[PBEsol on HSE06 geometries] monoclinic ZrO2 (P21/c), Mg on Zr's site next to Ta on Zr's site, charge 0, spin 1/2, about C1 symmetry, nucleus: Ta with 7 O at 1.87 to 2.29 Å, part of the defect, 4.26 Å from the atom with the most spin (remark: transition-metal guests' couplings missed their lab check; this charge is never the stable one; the isotropic part lacks core polarization): axial component b of the ¹⁸¹Ta hyperfine tensor (A∥ = A_iso + 2b) = -0.12 MHz
[r²SCAN on HSE06 geometries] HfO2 (Pca21), Ta on Hf's site next to Y on Hf's site, charge +1, spin 1/2, about C1 symmetry, nucleus: Ta with 7 O at 1.92 to 2.25 Å, part of the defect, 4.84 Å from the atom with the most spin (remark: transition-metal guests' couplings missed their lab check; the electron may be partly the host's own; the isotropic part lacks core polarization; in a test radical the isotropic part was over 25% off the all-electron value): axial component b of the ¹⁸¹Ta hyperfine tensor (A∥ = A_iso + 2b) = 0.21 MHz